First-principles data

According to r²SCAN+U, MnFeSc2O6 [Ibca, No. 73] has an E(lowest collinear) − E(spin spiral) of 0.0 meV per magnetic atom, a share of the cost of twisting the spins removed by exchange frustration of 30 %, an angle away from parallel or antiparallel alignment for the spiral's nearest rotating spins of 0.00 degrees and a magnitude of the spin-spiral wave vector q of 0 ° per nm. According to r²SCAN, FeRu4Al3 [P4/mmm, No. 123] has an E(lowest collinear) − E(spin spiral) of 15.6 meV per magnetic atom, a magnitude of the spin-spiral wave vector q of 342 ° per nm, a modulation period of the spiral spin structure of 11 angstrom and an angle away from parallel or antiparallel alignment for the spiral's nearest rotating spins of 72 degrees. At the r²SCAN+U level, Mg10Mn2V3O15 [Cm, No. 8] shows an E(lowest collinear) − E(spin spiral) of 3.7 meV per magnetic atom and an angle away from parallel or antiparallel alignment for the spiral's nearest rotating spins of 80 degrees. According to r²SCAN+U, Sr3MnSbF5 [P63mc, No. 186] has an E(lowest collinear) − E(spin spiral) of 7.3 meV per magnetic atom, a magnitude of the spin-spiral wave vector q of 557 ° per nm, a modulation period of the spiral spin structure of 6 angstrom and an angle away from parallel or antiparallel alignment for the spiral's nearest rotating spins of 60 degrees. According to r²SCAN, NaGd4H3Br8 [Pm, No. 6] has an E(lowest collinear) − E(spin spiral) of 1.3 meV per magnetic atom and an angle away from parallel or antiparallel alignment for the spiral's nearest rotating spins of 82 degrees. According to r²SCAN, Mn6MoO12 [R-3] has an E(lowest collinear) − E(spin spiral) of 0.0 meV per magnetic atom, a magnitude of the spin-spiral wave vector q of 0 ° per nm and an angle away from parallel or antiparallel alignment for the spiral's nearest rotating spins of 0.00 degrees. According to r²SCAN+U, Li2VO2 [P-3m1, No. 164] has an E(lowest collinear) − E(spin spiral) of 8.7 meV per magnetic atom, a magnitude of the spin-spiral wave vector q of 845 ° per nm, a modulation period of the spiral spin structure of 4 angstrom and an angle away from parallel or antiparallel alignment for the spiral's nearest rotating spins of 60 degrees. At the r²SCAN level, Ca2Mg3CdNiS7 [R3m] shows an E(lowest collinear) − E(spin spiral) of 1.7 meV per magnetic atom, a magnitude of the spin-spiral wave vector q of 258 ° per nm, a modulation period of the spiral spin structure of 14 angstrom and an angle away from parallel or antiparallel alignment for the spiral's nearest rotating spins of 83 degrees. At the r²SCAN level, Mn6SiB2 [P-6, No. 174] shows an E(lowest collinear) − E(spin spiral) of 0.0 meV per magnetic atom, a magnitude of the spin-spiral wave vector q of 0 ° per nm, an angle away from parallel or antiparallel alignment for the spiral's nearest rotating spins of 0.00 degrees and a share of the cost of twisting the spins removed by exchange frustration of 20 %. According to r²SCAN, MoFe2Ru3 [R-3m] has an E(lowest collinear) − E(spin spiral) of 0.0 meV per magnetic atom, a magnitude of the spin-spiral wave vector q of 0 ° per nm and an angle away from parallel or antiparallel alignment for the spiral's nearest rotating spins of 0.00 degrees. According to r²SCAN+U, Ti3O5 [Cmc21, No. 36] has an E(lowest collinear) − E(spin spiral) of 0.0 meV per magnetic atom, a magnitude of the spin-spiral wave vector q of 0 ° per nm and an angle away from parallel or antiparallel alignment for the spiral's nearest rotating spins of 0.00 degrees. At the r²SCAN+U level, MnVSiO4 [Pnma] shows an E(lowest collinear) − E(spin spiral) of 0.0 meV per magnetic atom, a magnitude of the spin-spiral wave vector q of 0 ° per nm, an angle away from parallel or antiparallel alignment for the spiral's nearest rotating spins of 0.00 degrees and a share of the cost of twisting the spins removed by exchange frustration of 60 %. According to r²SCAN, MnAu5 [P-3m1, No. 164] has an E(lowest collinear) − E(spin spiral) of 0.0 meV per magnetic atom, a magnitude of the spin-spiral wave vector q of 0 ° per nm and an angle away from parallel or antiparallel alignment for the spiral's nearest rotating spins of 0.00 degrees. According to r²SCAN, Mn3Ir13 [R-3m, No. 166] has an E(lowest collinear) − E(spin spiral) of 0.0 meV per magnetic atom, a magnitude of the spin-spiral wave vector q of 0 ° per nm and an angle away from parallel or antiparallel alignment for the spiral's nearest rotating spins of 0.00 degrees. According to r²SCAN, LiAgFeNbO5 [C2] has an E(lowest collinear) − E(spin spiral) of 10.3 meV per magnetic atom, a magnitude of the spin-spiral wave vector q of 261 ° per nm, a modulation period of the spiral spin structure of 14 angstrom and an angle away from parallel or antiparallel alignment for the spiral's nearest rotating spins of 56 degrees. At the r²SCAN level, Ca5MgFe4(CO3)12 [P-1, No. 2] shows an E(lowest collinear) − E(spin spiral) of 2.3 meV per magnetic atom, a magnitude of the spin-spiral wave vector q of 235 ° per nm and a modulation period of the spiral spin structure of 15 angstrom.